{"compound": "4H-SiC", "space_group": "P63mc, #186", "system": "complex of a carbon-on-silicon antisite and a carbon-on-silicon antisite, 4H polytype, charge +1, spin 1/2, on the quasi-cubic site of Si and the quasi-cubic site of Si, about C1 symmetry, nucleus: C with 3 C at 1.52 to 1.53 Å, part of the defect, 2.73 Å from the atom with the most spin", "method": "r2SCAN on HSE06 geometries", "net spin on the atom (in its Voronoi cell) [electrons]": -0.017}